When N-site Ni (Ni_N) in molybdenum mononitride (MoN) (Pnma) (chemical potentials bounded by the elemental phases or spontaneous vacancy formation, competing compounds not considered) is calculated with RPBE on r²SCAN geometries (remark: not checked against measurements; the perfect host can distort, which makes this less sure), the solution energy of Ni under Mo-rich conditions, relative to bulk Ni is 2.81 eV and the solution energy of Ni under N-rich conditions, relative to bulk Ni is 3.25 eV. When an extra Cu atom in amorphous Hf2Si2O5N2 (charge +2, Fermi level at mid-gap, mean over cells' lowest sites) is calculated with PBEsol on r²SCAN geometries (remark: not checked against measurements; a learned potential made the glass), the E_sol (ref. bulk Cu) is 2.29 eV and the solution energy relative to a free Cu atom is -1.79 eV. When Ru on Al's site in CuAl2 (I4/mcm) (rich limits set by the pure elements or spontaneous vacancies, ignoring other compounds) is calculated with PBEsol on r²SCAN geometries (remark: not checked against measurements), the solution energy of Ru under Cu-rich conditions, relative to bulk Ru is -0.01 eV and the solution energy of Ru under Al-rich conditions, relative to bulk Ru is 0.25 eV. When C trapped at a vacancy of Sc in scandium trialuminide (Al3Sc) (Pm-3m) (4 Al and 1 Sc around C, counting the energy to form the vacancy, diamond as the C source, removed Sc placed in a pure Sc reservoir) is calculated with RPBE on rescaled r²SCAN geometries (remark: not checked against measurements; a site further from the vacancy may bind it more), the E_sol (no ZPE) is 3.30 eV. We ran PBEsol on r²SCAN geometries on W on Ta's site in TaC (Fm-3m) (remark: not checked against measurements) and found that its dissolution energy of W with elemental bulk W and Ta as reference states is 1.74 eV. We ran PBEsol on r²SCAN geometries on interstitial Mo in amorphous SiOCN containing 11% H (defect charge +2, EF at mid-gap, mean over cells (lowest-energy site in each)) (remark: not checked against measurements; the glass is a bond-switching model; the glass settled further in some cells) and found that its E_sol (ref. bulk Mo) is 6.00 eV and its solution energy relative to a free Mo atom is -1.12 eV. When one HCl molecule in amorphous SiO2 (at one cell's lowest site, centred 3.35 Å from the nearest atom of the undisturbed glass, closest contact H to O 2.17 Å) is calculated with rev-vdW-DF2 on r²SCAN+rVV10 geometries (remark: not checked against measurements; a learned potential made the glass), the energy of solution from the gas phase (negative if energetically favourable) is -0.38 eV. We ran DFT (r2SCAN) on H trapped at a vacancy in metallic rhodium (Rh) (Fm-3m) (vacancy creation plus H insertion from a H2 gas reservoir, H–Rh coordination number 3) (remark: not checked against measurements) and found that its E_sol (no ZPE) is 1.59 eV and its ZPE-corrected solution energy is 1.63 eV. When an extra Be atom in amorphous Si3N4 (charge 0, mean over cells' lowest sites) is calculated with PBEsol on r²SCAN geometries (remark: not checked against measurements; a learned potential made the glass; the guest binds to a flaw of the glass in some cells), the E_sol (ref. bulk Be) is -0.60 eV and the solution energy relative to a free Be atom is -4.59 eV. We ran r²SCAN+rVV10 on one Ne atom in amorphous SiO2 with one OH group to six Si (modelled as Si36O75H6) (at one cell's lowest site, centred 3.27 Å from the nearest atom of the undisturbed glass, closest contact Ne to O 3.27 Å) (remark: not checked against measurements; the glass is a bond-switching model) and found that its energy of solution from the gas phase (negative if energetically favourable) is -0.15 eV and its ZPE correction to the solution energy is 0.01 eV. When the Au interstitial (Au_i) in titanium disilicide (TiSi2) (Fddd) is calculated with PBEsol on r²SCAN geometries (remark: not checked against measurements), the dissolution energy of Au, referenced to bulk Au is 3.41 eV. When F trapped at a vacancy of Ni in Ni3Si (Pm-3m) (F next to 1 Si and 2 Ni, including the vacancy's formation, F taken from F2 gas, removed Ni referred to the pure element) is calculated with RPBE on rescaled r²SCAN geometries (remark: not checked against measurements), the E_sol (no ZPE) is 1.23 eV and the energy of dissolution (r2SCAN ZPVE included) is 1.25 eV. We ran PBE0-D3(BJ) on r²SCAN+rVV10 geometries on one CH4 molecule in amorphous silicon nitride with 20 at.% incorporated H (SiN:H, simulated as Si44N62H26) (lowest-energy interstitial site of one cell, centre 3.08 Å from the nearest pristine host atom, shortest nonbonded contact H···H 2.53 Å) (remark: not checked against measurements; the glass is a bond-switching model) and found that its energy of solution from the gas phase (negative if energetically favourable) is -0.43 eV. When O trapped at a vacancy of Ti in Ti5Si3 (P63/mcm) (the lowest of the inequivalent Ti sites, O next to 5 Ti, including the vacancy's formation, O taken from O2 gas, removed Ti referred to the pure element) is calculated with RPBE on rescaled r²SCAN geometries (remark: not checked against measurements; a site further from the vacancy may bind it more), the E_sol (no ZPE) is -1.66 eV and the energy of dissolution (r2SCAN ZPVE included) is -1.63 eV. We ran r²SCAN+rVV10 on one Kr atom in Si3N4 with an amorphous structure (lowest-energy interstitial site of one cell, centre 2.33 Å from the nearest pristine host atom, shortest contact with the host Kr···N 2.60 Å) (remark: not checked against measurements; a learned potential made the glass) and found that its energy of solution from the gas phase (negative if energetically favourable) is 2.16 eV and its ZPE correction to the solution energy is 0.03 eV. We ran PBEsol on r²SCAN geometries on lead interstitial in amorphous Al2O3 (defect charge +3, EF at mid-gap, mean over cells (lowest-energy site in each)) (remark: not checked against measurements; a learned potential made the glass; charge or spin leaves the guest in some cells; the glass settled further in some cells; this method may prefer other sites) and found that its E_sol (ref. bulk Pb) is 4.25 eV and its solution energy relative to a free Pb atom is 0.90 eV.